We ran PBEsol on the (011) surface plane of FeCoB (iron cobalt boride) (Fmmm) and found that its electron work function is 4.62 eV.
We ran r2SCAN on the (103) surface plane of Co3Cu5 intermetallic (P4/mmm) and found that its electron work function is 4.73 eV.
When the (401) surface plane of BaMgSb2 (barium magnesium antimonide) (Pnma) is calculated with r²SCAN+rVV10, the electron work function is 3.53 eV.
We ran r2SCAN on the (013) surface of orthorhombic Mn2B (Fddd) and found that its electron work function is 4.58 eV.
We ran r2SCAN on the (111) surface of TaMnAl (Cmcm) and found that its electron work function is 4.17 eV.
When the (010) surface of Mg2Pt2H (Cmce) is calculated with PBEsol, the electron work function is 4.20 eV.
When the (0001) surface plane of CsRb2I2 (cesium rubidium iodide) (P-3m1) is calculated with r²SCAN+rVV10, the electron work function is 2.66 eV.
When the (201) surface of ε1-Cu3Ge (Pmmn) is calculated with r2SCAN, the electron work function is 4.59 eV. When Cu3Ge (ε1 (orthorhombic), Pmmn) is measured, the work function is 4.47 eV (film, epitaxial on c-plane sapphire, twinned, average over surface, KPFM).
When the (105) surface plane of Rh5BeAl4 intermetallic (P4/mmm) is calculated with r2SCAN, the electron work function is 4.86 eV.
We ran r2SCAN on the (01-18) surface plane of Li4Pm2TlAl intermetallic (R-3m) and found that its electron work function is 3.05 eV.
We ran r²SCAN+D4 on the (10-12) surface plane of VZn2 intermetallic (P6/mmm) and found that its electron work function is 3.83 eV.
When the (015) surface plane of Ta2MnB4 (tantalum manganese boride) (Immm) is calculated with r2SCAN, the electron work function is 4.87 eV.
We ran r²SCAN+rVV10 on the (102) surface plane of NbMn2 intermetallic (I4/mmm) and found that its electron work function is 4.26 eV.
When the (100) surface plane of Ni9Ge (nickel germanide) (P4/m) is calculated with r2SCAN, the electron work function is 4.72 eV.
When the (101) surface plane of HfFeP (hafnium iron phosphide) (Pnma) (NM calculation) is calculated with PBEsol, the electron work function is 3.66 eV.
When a (010)-oriented CuAsTe surface (Pnma) is calculated with r2SCAN, the electron work function is 5.02 eV.